Simulation summary

Formula	Symmetry	Method	Remark	Result
InAuP2	C222_1	r2SCAN+rVV10	-	density 5.56 g/cm³; energy above competing phases 141 meV/atom; cohesive energy 3.49 eV/atom
CrGaSe3	Pnma	DFT-PBE	-	density 4.82 g/cm³; energy above competing phases -22 meV/atom; cohesive energy 3.50 eV/atom
Co7Si	Im-3m	DFT-r2SCAN	-	largest atomic moment 2.09 μB; magnetisation 1.71 T; size of the spin polarisation at Fermi level 57 %; lead of parallel spins over the best other order 128 meV per magnetic atom
Cu2Ni3Li4Ge3	P3m1	DFT-r2SCAN	-	net moment 0.00 μB/atom
La2EuS2F4	I4/mmm	DFT-r2SCAN	the magnetic order is undecided	net moment 0.76 μB/atom
CsAgHg2I6	P21	r2SCAN+rVV10	-	net moment 0.00 μB/atom
VCdO3	Pnma	r2SCAN+rVV10	-	bulk modulus 96 GPa
ordered PbTe0.5S0.5	R-3m	DFT-PBE	-	net moment 0.00 μB/atom
Ca2Ge	Fm-3m	DFT-PBE	-	calculated least direct gap 0.58 eV
MgVB2O6	R-3	r2SCAN+U	-	shear modulus 86 GPa; Young's modulus 220 GPa
Ba2CuO4H2	P2_1/m	DFT-r2SCAN	-	calculated band gap 1.21 eV
Pd2VSn	I4/mmm	DFT-r2SCAN	-	volume 16.2 Å³/atom
lutetium oxide bromide	Pmmn	r2SCAN+D4	-	density 6.58 g/cm³; energy above competing phases 41 meV/atom
HgCu2SiSe4	Pmn2_1	DFT-r2SCAN	-	energy of formation -0.35 eV/atom
ZnCdNCl	Pnma	DFT-r2SCAN	-	density 4.83 g/cm³; cohesive energy 2.65 eV/atom
Mg3Zr	Pm-3m	DFT-r2SCAN	-	largest atomic moment 0.91 μB; magnetisation 0.00 T; size of the spin polarisation at Fermi level 0.0 %; lead of parallel spins over the best other order -70 meV per magnetic atom